DFT results

formula; symmetry; functional; remark; magnetization M [Bohr magnetons per atom]
L21 Ni2VAl; -; DFT (PBE); -; 0.00
rhombohedral La2Ni14Si3; R-3m; r2SCAN meta-GGA; -; 0.00
monoclinic Li2FeSi5O12; C2; r2SCAN meta-GGA; the magnetic order is undecided; 0.20
Na2BeSiO4; Pc; r2SCAN meta-GGA; -; 0.00
SbO2F; P21/c; DFT (PBEsol); -; 0.00
orthorhombic Tl2Ag2HfTe4; C222; r²SCAN+rVV10; -; 0.00
ScCrF5; P21/m; r²SCAN+U+rVV10; the magnetic order is undecided; 0.00
rhombohedral RhO(OH); R3m; optB86b-vdW; -; 0.00
rhombohedral Mn2VTe3; R3m; DFT (PBE); -; 0.50
trigonal RbAc2AsS2; P-3m1; r²SCAN+rVV10; -; 0.00
Cs2Ba(CO3)2; R-3m; r²SCAN+rVV10; -; 0.00
orthorhombic MoBrCl2; Cmcm; r²SCAN+U+rVV10; -; 0.00
monoclinic Lu2NiHfO6; P21/c; r²SCAN+U; -; 0.00
monoclinic HfIr2B2; Cc; r2SCAN meta-GGA; -; 0.00
La2Zn3Al; P6/mmm; r2SCAN meta-GGA; -; 0.15
orthorhombic LuHf2TaO8; Cmc21; DFT (PBEsol); -; 0.00